Compound; Symmetry; Case; Functional; Remark; Result
α-cristobalite SiO2(101) with OSiMe3 and OH coverages of 2.4 and 2.4 nm⁻²; -; "Zr atom (in a molecule with no bond to the surface; bonded to 3 N and 5 C) of intact adsorbed ZrCp(NMe2)3, surface coverage 0.61 nm⁻²"; r2SCAN ΔSCF on r2SCAN+rVV10 geometries; "not checked against measurements; one of several forms of this termination; less sure for a transition metal in a compound"; "Zr 3d5/2 BE shift relative to Zr with 3 N and 5 C neighbors in free ZrCp(NMe2)3 molecules -0.72 eV; initial-state part of the Zr 3d5/2 shift (relative to Zr bonded to 3 N and 5 C in gaseous ZrCp(NMe2)3) -0.12 eV; final-state (screening) part of the Zr 3d5/2 shift (relative to Zr bonded to 3 N and 5 C in gaseous ZrCp(NMe2)3) -0.60 eV"
alpha-alumina; -; Zn substituting for Al neighboring Zn substituting for Al, charge -1, spin 1/2, about C1 symmetry, nucleus: O with 3 Al at 1.82 to 1.93 Å and 1 Zn at 1.92 Å, 3.91 Å from the atom with the most spin; HSE06; HSE06, which gave the structure, may spread the hole too far; "¹⁷O isotropic hyperfine coupling constant -10.2 MHz; anisotropic ¹⁷O hyperfine coupling constant b (A∥ = a + 2b) -7.77 MHz; electric quadrupole interaction constant eQV_zz/h of O-17 2.36 MHz; nuclear quadrupole coupling asymmetry η 0.58; ∫(ρ↑ − ρ↓) dV over the atom's Voronoi cell 0.043 electrons; s contribution to the site's PAW-sphere spin magnetisation 0.002 electrons"
a-InGaZnO4 model prepared by cooling at 270 K/ps; -; "O atom (bonded to 2 In, 1 Ga and 1 Zn; to 1 In, 1 Ga and 1 Zn without the defect; 3.84 Å from the defect) at interstitial H (charge -1; as a hydroxyl; nearest metals Zn at 2.3 Å, Zn at 2.4 Å, In at 3.0 Å, Ga at 3.0 Å and In at 3.0 Å)"; HSE06 on r2SCAN geometries; "such values missed their lab check; a learned potential made the glass; metals trap two of the electrons, and in HSE06 such forms are almost never as stable as charge +1"; ¹⁷O quadrupolar coupling constant C_Q 3.84 MHz
wurtzite-phase Al0.67Sc0.33N(0001) layer between two platinum (111) contacts held at the same potential; -; 8 cation planes thick, ordered alloy with zigzag chains of the rarer cation, fcc Pt strained to fit the film, abrupt single-domain model, with Ta in place of the metal of the electrode's first plane at its top interface, polarized toward the top interface, at the interface that the polarization points toward; r2SCAN+rVV10; "not checked against measurements; an electrode reconstructed"; "area-normalised count of contacts from film scandium to electrode tantalum 25.3 per nm²; shortest Sc(film)–Ta(electrode) distance 2.88 Å; interatomic distance averaged over Sc(film)···Ta(electrode) contacts 3.73 Å; area-normalised count of contacts from film aluminum to electrode tantalum 21.7 per nm²; shortest Al(film)–Ta(electrode) distance 3.06 Å; interatomic distance averaged over Al(film)···Ta(electrode) contacts 3.10 Å"
clean Ru(0001) surface; -; "band of the umbrella of CH3 bonded to Pt (the higher in wavenumber of 2 such; one mode per cell) at the reacting site after the step Pt(MeCp)Me3 → C9H15Pt* + H* (Pt(MeCp)Me3 dissociates at a C-H bond of the ring's methyl), cell covering 1.0 square nanometres"; r2SCAN+rVV10; "such values missed their lab check in r2SCAN+rVV10; the product may have lower forms"; "harmonic vibrational frequency 1281 cm-1; harmonic frequency with H replaced by D 981 cm-1"
cubic cobalt disilicide; Fm-3m; Fe substituting for Si, rich limits from the elemental reference phases or the onset of spontaneous vacancy formation, neglecting secondary compound phases; optB86b-vdW on r2SCAN geometries; not checked against measurements; "heat of solution of bulk iron at the Co-rich limit 0.20 eV; heat of solution of bulk iron at the Si-rich limit 0.87 eV"
H-terminated Si(110) (apart from the reaction site); -; band of the symmetric Ge-H stretch of GeH3 bonded to Ge (2 modes per cell) at the reacting site after the step Ge2H6(g) → GeH3* + GeH3* (at two bonded surface atoms (bare Ge and bare Ge)), cell covering 1.3 square nanometres; PBEsol; "not checked against measurements; the product may have lower forms"; IR intensity per cell with the field normal to the surface 54 km/mol
free-standing (111) slab of cubic (Fm-3m) HfO2 with 5 cation layers; -; substitutional NH on O sites, 2 per side per 44 Å² cell; one-shot HSE06 on r2SCAN+rVV10 orbitals and geometries; "not checked against measurements; the film left that phase as it relaxed, and what it became depends on the search"; "slab excess energy over the bulk crystal and isolated NH3 and H2O at 0 K, divided by the combined area of both faces 1.512 J/m²; energy above the monoclinic bulk (space group P21/c), with NH3 and H2O referenced to the free molecules at 0 K 653.4 meV per cation"